{"formula": "a-InGaZnO4 obtained at a quenching rate of 3 K ps⁻¹", "case": "O atom (bonded to 3 Ga; 3.68 Å from the defect) at interstitial H (charge +1; as a hydroxyl; nearest metals In at 2.5 Å, In at 2.7 Å, In at 2.7 Å, Zn at 2.7 Å and Ga at 2.7 Å)", "xc": "r2SCAN meta-GGA", "remark": "not checked against measurements; a learned potential made the glass; without the cell's charged background, about 0.2 eV higher per unit of positive charge; with the core hole its sign may differ", "initial-state O 1s binding-energy shift (relative to its element's mean in the defect-free film) [eV]": 0.92, "initial-state O 1s binding-energy shift (relative to the same atom without the defect) [eV]": 0.10}
{"formula": "amorphous SiO2 with 4.1 OH/nm²", "case": "reaction O-H* + Ru(EtCp)2 → O-Ru(EtCp)* + EtCpH (Ru(EtCp)2 = bis(ethylcyclopentadienyl)ruthenium) at a full inhibitor layer of acetylacetone (enol) (bound by Hacac → C5H7O2* + H*; 0.7 per nm²), supercell area 1.45 nm², p_gas = 10 Pa", "xc": "transition-state theory on optB88-vdW//r2SCAN+rVV10", "remark": "not checked against measurements; one patch of a glass that a learned potential made; the slab has a lower form; with estimated vibrations", "Arrhenius activation energy of the reaction from the adsorbed state (250 °C) [eV]": 1.82, "log10 of the rate constant of the reaction from the adsorbed state in s⁻¹ (250 °C)": -6.5, "log10 of the reverse rate constant in s⁻¹ (250 °C)": 1.5, "Arrhenius activation energy of desorption of the gaseous product (250 °C) [eV]": 2.10, "log10 of the rate constant of desorption of the gaseous product in s⁻¹ (250 °C)": -2.4, "log10 of the forward rate per site in s⁻¹, ignoring the reverse reaction (250 °C)": -8.7}